Task: estimate the r2SCAN result for Ca4YO10B3 in Cm, no. 8 (at T = 300 K).
Answer: frequency at which the normalised accumulated lattice thermal conductivity reaches 50% 82 cm⁻¹

Task: estimate the r2SCAN result for Cu7LaO12 in Im-3, no. 204 (at T = 300 K).
Answer: frequency at which the normalised accumulated lattice thermal conductivity reaches 50% 66 cm⁻¹ and frequency at which the normalised accumulated lattice thermal conductivity reaches 90% 200 cm⁻¹

Q: What does r2SCAN give for GaAsO4 in C2221 (at 600 K)?
A: The frequency at which the normalised accumulated lattice thermal conductivity reaches 90% is 126 cm⁻¹.

Task: estimate the r2SCAN+U result for SmCu3Fe4O12 in Im-3 (at 300 K).
Answer: frequency at which the normalised accumulated lattice thermal conductivity reaches 50% 65 cm⁻¹ and frequency at which the normalised accumulated lattice thermal conductivity reaches 90% 209 cm⁻¹

Task: estimate the r2SCAN result for Ca3Al2Si3O12 in Ia-3d (at 600 K).
Answer: frequency at which the normalised accumulated lattice thermal conductivity reaches 50% 75 cm⁻¹ and frequency at which the normalised accumulated lattice thermal conductivity reaches 90% 247 cm⁻¹

Q: What does r2SCAN give for Sr2AlNbO6 in Fm-3m (at 600 K)?
A: The frequency at which the normalised accumulated lattice thermal conductivity reaches 50% is 163 cm⁻¹ and the frequency at which the normalised accumulated lattice thermal conductivity reaches 90% is 401 cm⁻¹.

Task: estimate the r2SCAN result for CCTO (Ti4Cu3CaO12) (at T = 300 K).
Answer: frequency at which the normalised accumulated lattice thermal conductivity reaches 50% 101 cm⁻¹ and frequency at which the normalised accumulated lattice thermal conductivity reaches 90% 264 cm⁻¹

Q: What does r2SCAN give for SiO2 in I-42d, no. 122 (at T = 600 K)?
A: The frequency at which the normalised accumulated lattice thermal conductivity reaches 50% is 125 cm⁻¹ and the frequency at which the normalised accumulated lattice thermal conductivity reaches 90% is 384 cm⁻¹.